Computed values

Compound & Case & Method & Remark & ¹⁷O quadrupole coupling C_Q (eQV_zz/h) [MHz] \\
\hline
low-density a-InGaZnO4 model with ρ = 4.75 g·cm⁻³ & O atom (bonded to 2 In and 1 Ga at 1.83 to 2.14 Å), quenched structure 6, no defects & HSE06 on r2SCAN geometries & such values missed their lab check; a learned potential made the glass & 5.79 \\